First-principles data

Compound  Symmetry  System  Theory  Remark  Mean electron mass [electron masses]
defect chalcopyrite ZnGa2S4  I-4  -1% uniaxial strain along [100]  DFT-r2SCAN  -  0.25
LuIn2AlO6  R3  -  DFT-PBEsol  -  0.28
La1 O6 Sc1 Y2  Cm, monoclinic  -  DFT-PBE  -  1.29
Al1 Ga1 In1 P3  Imm2, orthorhombic  -  DFT-PBE  -  0.13
Al1 N1  -  +1% uniaxial deformation along [11-20]  revPBE+D3(BJ)  -  0.37
GeSi2  P-3m1  +2% biaxial strain in the (0001) plane  DFT-PBEsol  -  0.28
Hf2 O8 Si1 Sn1  I-4m2, tetragonal  -  DFT-r2SCAN  -  0.58
Ge4 Hf1 O16 Si2 Sn1  C2/m, monoclinic  sheared by +1.5% between the [001] and [010] axes  DFT-PBEsol  -  0.31
B1 Ge1 Li1 O4  I-4, tetragonal  (001)-plane biaxial strain: +1.2%  DFT-PBEsol  -  0.59
ZrSiC2  P3m1  -  DFT-PBEsol  -  0.65
Hf1 O6 Sr2 Ti1  Amm2, orthorhombic  -1.2% uniaxial deformation along [100]  DFT-PBEsol  -  2.31
CaPbZrTiO6  Pm  -  DFT-PBEsol  doubtful  0.97
Cr1 Na1 P2 S7  C2, monoclinic  -  rSCAN  doubtful  2.02
Ag1 I2 Rb1  P-3m1, trigonal  -  DFT-PBE  -  0.25
YGaN2  P3m1  -  DFT (LDA)  -  0.16
O6 Pb3 Se1  Cmcm, orthorhombic  at 6 GPa  rVV10  -  0.42
Al2SeS  R3m  +1.2% biaxial strain in the (0001) plane  PBE+D4  -  0.46
I2 S1  P4_2/mnm, tetragonal  -  DFT (LDA)  -  0.35
ScLuIn2O6  I-42m  -  DFT-r2SCAN  -  1.13
Ca2 Cl7 K3  I4/mmm, tetragonal  -  revPBE+D3(BJ)  -  0.48
Al2PAs  Pmn21  -  PBEsol+D3(BJ)  doubtful  0.31
ordered Ge0.5Si2.5N4  Pm, monoclinic  -  GFN1-xTB (tight binding)  -  0.88
In2GaAlS6  P-6m2  -  DFT-r2SCAN  -  0.15
Ge2TeSe  Pmc21  -  GLLB-SC  -  0.26
ScNbO4  P-4m2  -  DFT-r2SCAN  doubtful  0.68
SnSi4C5  R3m  +1.5% shear strain between [1-100] and [0001]  DFT-PBE  -  0.39
GeSc2Se2Te2  I-4m2  -3.6% biaxial strain in the (001) plane, other dimensions held  TASK  -  0.43
GeSc3SbSe7  P3m1  -  rev-vdW-DF2  -  0.94
rhombohedral perovskite LaGaO3  -  -  DFT-PBEsol  -  0.50
Mg2 S1 Te3 Zn2  Pm, monoclinic  (001)-plane biaxial strain: +0.8%  DFT-PBEsol  -  0.12
ordered GaSe0.5S0.5  P6_3mc, hexagonal  -2% uniaxial deformation along [1-100]  PBE+D3(BJ)  -  0.41
In1 O3 Sc1  R-3c, rhombohedral  -  DFT-r2SCAN  -  0.37